With HSE06//r2SCAN+rVV10, we obtain for initially bare Si(100), with buckled dimers (p(2×2)), after adsorbing 8.5 H per nm² (1.18 nm² cell) (remark: a rebuilt layer, which a real surface needn't reach; r2SCAN+rVV10 missed its lab check on level shifts) a HOMO level of the slab relative to vacuum of -5.48 eV and a LUMO energy of the slab with respect to the vacuum level of -3.57 eV.

Calculations on the reaction BCl3 → BCl2* + Cl* (dissociative adsorption) on bare alpha-quartz SiO2 (0001) with bridging-oxygen (siloxane) termination (lateral cell size 1.44 nm²) with r2SCAN+rVV10 (remark: one edge is a state of the slab's back) yield an E_HOMO (slab, vs. vacuum, before reaction) of -8.78 eV and a slab LUMO energy relative to vacuum before the reaction step of -2.26 eV.

With r2SCAN+rVV10, we obtain for the etch step (*N)2SiF2 + HF(g) → (*N)SiF3 + *NH (HF breaking the Si-N back bond, with a neighbouring group of the surface as the proton's relay; once the site has reacted with 1 HF) on amorphous Si3N4 substrate covered with NH2 at 4.3 per nm² and NH at 4.3 per nm² (Si site with initial bond lengths Si-F 1.59, 1.61 Å and Si-N 1.73, 1.75 Å, breaking the 1.73 Å bond, 1.16 nm² cell) (remark: one patch of a glass that a learned potential made; one site of one small amorphous model; the surface is metastable, as it has a lower form) a HOMO level of the slab before the etch step (E_vac = 0) of -4.89 eV and a lowest unoccupied level of the slab relative to the vacuum level before reaction of -0.87 eV.